Computed values

| formula | space group | theory | remark | result |
|---|---|---|---|---|
| MgSiO3 | R32 | r2SCAN meta-GGA | doubtful | orientationally averaged effective hole mass (harmonic average) 2.622 mₑ |
| CaTaNb2O6 | Amm2 | DFT (PBEsol) | - | calculated electronic band gap 0.00 eV |